## SrCa2Cu9 (R-3m), -3% biaxial strain in the (0001) plane
DFT (r2SCAN) results
density of states within about 0.4 eV of the Fermi energy: 0.422 states/eV per atom
ΔE vs. the undeformed cell: 11.53 meV/atom
mean in-plane stress σ_∥ (positive = tensile): -3.545 GPa

## Hg₂GaAlCl₄ (#8)
hybrid DFT (HSE06) results
average electron effective mass: 0.56 m0